- Nb$_{8}$Sn$_{3}$AuC$_{4}$ (#44): DFT-HSE06 (remark: doubtful) alloy formation enthalpy from the P63/mmc parent compounds Nb$_{2}$AuC and Nb$_{2}$SnC -15.10 meV atom⁻¹